First-principles data

PbK<sub>4</sub>O<sub>4</sub>(10-1) slab (space group P-1) | r2SCAN | surface energy 0.37 J/m2
ordered Sn<sub>0.5</sub>Ge<sub>0.5</sub>Se (space group Pmc2<sub>1</sub>) | r2SCAN+rVV10 | energy of formation -0.34 eV/atom
Al<sub>2</sub>Be<sub>2</sub>Rh<sub>3</sub>Co<sub>2</sub> (space group I4/mmm) | r2SCAN | volume 11.6 Å³/atom
CoSr<sub>4</sub>N<sub>3</sub> (space group I4/mmm) | r2SCAN | energy of formation -0.62 eV/atom